Simulation summary

formula, space group, method, energy of mixing from Cd2HgSeTe2 and Mg2HgSeTe2 in the Cm structure [meV/atom]
Mg3CdHg2Se2Te4, P1, r2SCAN+D3(BJ), -3.235